Computed values

Crystal  Space group  Functional  Calculated Eg^dir − Eg (optimally tuned hybrid) [eV]
orthorhombic BeGeN2  Pmc21  an optimally tuned hybrid (PBE-based, with a spin-orbit correction)  0.00